Simulation summary

Formula & Space group & Functional & Polycrystalline longitudinal sound velocity [km s⁻¹] & v_t (polycrystal) [km s⁻¹] & Θ_D (elastic) [K] \\
\hline
YInSc2Al2N6 & Cm & DFT (PBEsol) & 8.230 & 4.802 & 712.7 \\
LuNi4Al & F-43m & PET-OMat-S (machine-learned potential) & 4.981 & 2.511 & 353.4 \\
IrBiTe & P213 & PET-OMAD-S (machine-learned potential) & 3.992 & 2.263 & 262.6 \\
NaLaAuP & F-43m & PET-OMat-S (machine-learned potential) & 3.542 & 1.796 & 209.5 \\
L12-ordered AgCu3 & - & PET-OMAD-S (machine-learned potential) & 4.637 & 2.208 & 317.0 \\
Be2Zn4S2Te3Se & C2 & DFT (PBEsol) & 4.555 & 2.480 & 294.2 \\
BaSrC2O6 & Pm & DFT (PBEsol) & 4.675 & 2.404 & 330.4 \\
K2TiRuC6 & Fm-3m & SevenNet-0 (machine-learned potential) & 7.117 & 3.371 & 468.4 \\